DFT results

1. interstitial N<sub>2</sub> in amorphous In-Zn-O (In:Zn = 1:3), charge 0, as an N2 molecule, with N bonded to In at 2.47 Å, and N bonded to Zn at 2.18 Å: DFT-r2SCAN (remark: a learned potential made the glass) bond length d(N-N) 1.096 Å, highest harmonic wavenumber of the defect with the host atoms frozen 2352 cm⁻¹, mean Bader atomic charge Q<sub>B</sub> of the specified N atoms -0.06 e